At the r²SCAN+rVV10 level, a freestanding rutile-type TiO2 (P42/mnm) nanosheet with (110) faces and a thickness of 6 cation layers (2 × 1 lateral supercell, no passivation, Nd_Ti ×2 and V_O ×1 per 38 Å² cell, dopants in the mid-slab layers) (remark: not checked against measurements) shows a solution energy (taking up hexagonal Nd2O3 and giving off rutile TiO2) of 0.710 eV per Nd and a magnitude of the change on doping in the vacuum-level step of 0.45 eV.
According to r²SCAN on r²SCAN+rVV10 geometries, a vacuum-separated Hf0.5Zr0.5O2 (-111) slab containing 6 cation layers and constructed from the monoclinic structure (space group P21/c) (alternate hafnium and zirconium planes, bare faces, 2 neodymium in place of hafnium and 1 oxygen vacancy per 44 Å² cell, dopants in the first cation layer from the surface) (remark: not checked against measurements) has a solution energy (taking up hexagonal Nd2O3 and giving off monoclinic HfO2) of -0.453 eV per Nd and a change on doping in the vacuum-level step (face near the dopants minus far face) of -1.36 eV.
According to LDA on r²SCAN+rVV10 geometries, a vacuum-separated HfO2 (001) slab containing 6 cation layers and constructed from the monoclinic structure (space group P21/c) (2×1, no adsorbates, 2 Nd_Hf + 1 V_O / 53 Å², dopants in the outermost cation layer) (remark: not checked against measurements; includes a lasting rearrangement of the host) has a solution energy (taking up hexagonal Nd2O3 and giving off monoclinic HfO2) of -0.772 eV per Nd and a change on doping in the vacuum-level step (face near the dopants minus far face) of -1.51 eV.